## tetragonal LuRuSn [P4/nmm]
DFT (PBEsol) results
lowest Γ-point phonon frequency excluding acoustic modes (imaginary reported as negative): 78.75 cm^-1
phonon contribution to the basal-plane electrical resistivity at 300 K: 27.72 uOhm cm
ρph(300 K) along c: 43.61 uOhm cm
electron-phonon interaction constant lambda: 0.337
mean free path of electrons at 300 K: 5.989 nm

## monoclinic LiCuGa2Se2S2 [C2], (010) biaxial strain, ε = -2.4%
HSE06 hybrid DFT results
volume per atom: 20.5 Å3/atom